First-principles data

Formula	Space group	Theory	Result
Rb2UTaO6	Fm-3m	r2SCAN+U	calculated band gap E<sub>g</sub> 2.56 eV
Ra2OsO6	Fm-3m	r²SCAN	energy separation between the two highest valence bands 0.00 eV
Na2CaNiF6	P21/c	HSE	calculated minimum direct band gap 6.59 eV
La3Pd4Al7	C2/m	r²SCAN	mean Bader charge on lanthanum atoms 1.41 e; mean Bader charge on palladium atoms -2.29 e; mean Bader charge on aluminum atoms 0.70 e
Nb2PdPt	Cmmm	r²SCAN	bare plasma frequency ω<sub>pl</sub> 6.23 eV; root-mean-square Fermi velocity 5.91 ×10⁵ m/s; ρ<sub>0</sub> × λ 8.01 ×10⁻¹⁶ Ω m²; minimum unscreened plasma frequency 6.08 eV; max. plasma freq. 6.34 eV; electrical resistivity times electron mean free path (ρ·λ) for transport along the best axis 7.95 ×10⁻¹⁶ Ω m²
cerium diphosphide (CeP<sub>2</sub>)	P2<sub>1</sub>/c	r²SCAN	electronic density of states at the Fermi level N(E<sub>F</sub>) 0.32 per eV per atom
Ca<sub>2</sub>Ga<sub>3</sub>Si	Cm	r²SCAN	ε<sub>2</sub> at 0.5 eV excluding the intraband (Drude) term 45; ε<sub>2</sub> at 0.75 eV excluding the intraband (Drude) term 35; ε<sub>2</sub> at 1 eV excluding the intraband (Drude) term 23; ε<sub>2</sub> at 1.25 eV excluding the intraband (Drude) term 24; ε<sub>2</sub> at 1.5 eV excluding the intraband (Drude) term 25; ε<sub>2</sub> at 2 eV excluding the intraband (Drude) term 18
LaRh<sub>2</sub>Si<sub>2</sub>	I4/mmm	r²SCAN	bulk resistivity times mean free path along the axis where the product is largest 20.3 ×10⁻¹⁶ Ω m²
BaCd<sub>2</sub>Ti<sub>2</sub>O<sub>7</sub>	Imm2	r²SCAN	effective electron mass in the c direction 0.63 m_e; effective electron mass in the a direction 0.72 m_e; b-axis electron effective mass 1.1 m_e
Y<sub>5</sub>Sn<sub>3</sub>Se	P6<sub>3</sub>/mcm	r²SCAN	bulk modulus B 68.7 GPa
SrAu<sub>2</sub>Bi	Fm-3m	r2SCAN+rVV10	enthalpy of formation -0.50 eV/atom
BiNi2ScO6	R3	r2SCAN+U shifted to the HSE06 gap	calculated absorption onset energy minus bandgap 0.29 eV; direct absorption edge (α = 10 μm⁻¹) 3.19 eV; absorption coefficient at 589 nm from direct transitions 0.00 per μm; photovoltaic efficiency limit of a 0.5 μm film from direct optical transitions 8.4 %
BaBS<sub>3</sub>	P1	r2SCAN+rVV10	electron effective mass at 20° from [1−1−1] 0.92 m_e; electron effective mass at 12° from [11−1] 1.4 m_e; conduction-band effective mass at 27° from the a axis 1.9 m_e
Pd<sub>4</sub>Zn	R-3m	r²SCAN	bare plasma frequency ω<sub>pl</sub> 5.76 eV; root-mean-square Fermi velocity 5.30 ×10⁵ m/s; ρ<sub>0</sub> × λ 9.18 ×10⁻¹⁶ Ω m²; minimum unscreened plasma frequency 4.95 eV; max. plasma freq. 6.12 eV; electrical resistivity times electron mean free path (ρ·λ) for transport along the best axis 7.46 ×10⁻¹⁶ Ω m²
Ba<sub>8</sub>In<sub>2</sub>Si	C2/m	r²SCAN	mean Bader charge on barium atoms 0.87 e; mean Bader charge on indium atoms -2.29 e; mean Bader charge on silicon atoms -2.39 e
iron thiogallate (FeGa<sub>2</sub>S<sub>4</sub>)	I-42m	r²SCAN	mean Bader charge on iron atoms 1.08 e; mean Bader charge on gallium atoms 1.31 e; mean Bader charge on sulfur atoms -0.92 e